Calculations on tetragonal Na2BaSnO4 (I-42m, No. 121) with r2SCAN shifted to the HSE06 gap yield an onset of direct absorption at 1 per μm of 4.23 eV, a theoretical onset above band gap of 0.03 eV, an onset of direct absorption at 10 per μm of 4.75 eV, a direct absorption at 589 nm of 0.00 per μm and an efficiency of an ideal solar cell 0.5 μm thick by direct absorption of 0.0 %.
Calculations on monoclinic RbKAgF6 (Cm, No. 8) with r²SCAN yield a largest spin moment within a sphere of 0.37 μB.